First-principles data

PBEsol predicts that TiV2C in Cmcm has a density of states within about 0.2 eV of the Fermi level of 0.731 states/eV per atom, a shear modulus (Hill average) of 123.4 GPa, a Young's modulus (Hill average) of 314.1 GPa, a Poisson's ratio (Hill average) of 0.273, a longitudinal speed of sound in a polycrystal of 8.114 km/s and a transverse speed of sound in a polycrystal of 4.537 km/s.